Calculated properties

- 2L H-WTe2 (parallel, AbA BcB → AbA CaC sliding), stacking notation starts at the bottom, capitals mark anions: DFT (LDA) (remark: not checked against measurements) 2D elastic constant C11 of one layer 101.7 N/m, 2D elastic constant C12 of one layer 15.6 N/m
- parallel-aligned 2L GaSe under interlayer sliding from AbbA-BccB to AbbA-CaaC stacking, under +4% biaxial strain, stacking listed bottom to top, anions in uppercase: DFT (LDA) (remark: not checked against measurements) 2D elastic constant C11 of one layer 59.7 N/m, 2D elastic constant C12 of one layer 9.2 N/m
- antiparallel CdCl2 bilayer undergoing an interlayer translation from the AbC AcB to the AbC BaC registry, stacking notation starts at the bottom, capitals mark anions: DFT (LDA) (remark: not checked against measurements) 2D elastic constant C11 of one layer 33.3 N/m, 2D elastic constant C12 of one layer 10.5 N/m